Calculated properties

compound	space group	case	functional	remark	result
Y6Bi2SbTe3	C2/m	(11-2) surface, ending in Y6Bi2SbTe3 over Y6Bi2SbTe3	r²SCAN+rVV10	-	outer atoms move out from slab middle (Te) 0.15 Å; outer atoms move out from slab middle (Bi) 0.29 Å; outer atoms move out from slab middle (Sb) 0.18 Å
Ag2O3	Fdd2, #43	thulium at the silver position	r²SCAN with HSE06 band edges	4f levels left out	transition level above valence band (+2/+1) 0.74 eV; transition level below conduction band (+2/+1) 1.01 eV; transition level above valence band (+1/0) 0.96 eV; transition level below conduction band (+1/0) 0.79 eV
Zn0.5Mn0.5V2O4	I41/a	random alloy	r²SCAN+U	-	mixing energy 1.6 meV/atom; interaction parameter 0.045 eV per shared site; density 4.94 g/cm³; volume above Vegard's law 0.1 %
ordered CdTe0.25Se0.75	Pmm2, No. 25	Cr_Cd defect, 2h site at (0.5, 0.26, 0.54)	HSE	-	transition level above valence band (+1/0) 0.12 eV; transition level below conduction band (+1/0) 1.16 eV
ordered Mg0.75Zn0.25O	Cmmm, No. 65	O_i defect, at the chemical potential limit most favorable to the defect	r²SCAN with HSE06 band edges	-	formation energy with Fermi level in mid gap 3.56 eV
LaCO	C2/m, No. 12	H_i defect	DD-RSH-CAM	-	transition level above valence band (+1/-1) 3.63 eV; transition level below conduction band (+1/-1) 1.88 eV
Li2SnSe3	Cc	Al on Sn's site, in the growth that favours it most	r²SCAN+rVV10 with HSE06 band edges	-	formation energy with Fermi level at valence band top (charge +1) 0.75 eV; formation energy with Fermi level at valence band top (charge 0) 0.87 eV; formation energy with Fermi level at valence band top (charge -1) 1.68 eV
La7GaBi2N2	I4/mmm	(103) surface, ending in half a plane of La over Bi	r²SCAN+rVV10	-	surface energy 1.1 J/m2
monoclinic HfO2	-	La_Hf–Y_Hf pair	r²SCAN	-	binding energy (positive if they attract) (La_Hf(-1) + Y_Hf(-1) → La_Hf–Y_Hf(-2)) -0.15 eV
Heusler Co2MnSb	-	(111) surface plane, terminated by half a plane of Mn, with Co beneath	r²SCAN	-	surface energy 2.1 J/m2
YScSe3	C2/m	Sc vacancy, site 2d at 0 0.5 0.5, in the growth that favours it most	r²SCAN+rVV10 with HSE06 band edges	further charges may be stable	formation energy with Fermi level at valence band top (charge +1) 2.66 eV; formation energy with Fermi level at valence band top (charge 0) 3.10 eV; formation energy with Fermi level at valence band top (charge -1) 3.25 eV; formation energy with Fermi level at valence band top (charge -2) 3.27 eV; formation energy with Fermi level at valence band top (charge -3) 3.57 eV
hexagonal WSi2	P6222	(10-10) surface, ending in W over 2 Si, from the bulk band edges	r²SCAN	-	ionization energy 4.0 eV